DFT results

LuSc₃O₆ in Ia3̄ | HSE06 | cell volume per atom 12.4 A^3/atom